Computed values

With r2SCAN with HSE06's shift, we obtain for amorphous As-Te-Se (32 at.% Te and 18 at.% Se, balance As) (remark: a learned potential made the glass) an index of refraction at 1550 nm of 3.932.
Calculations on amorphous aluminum hafnium titanium oxide (Hf/(Al+Hf+Ti) = 0.28, Ti/(Al+Hf+Ti) = 0.17) with r2SCAN with HSE06's shift (remark: a learned potential made the glass) yield a calculated Tauc band gap of 4.38 eV and an index of refraction at 633 nm of 1.953.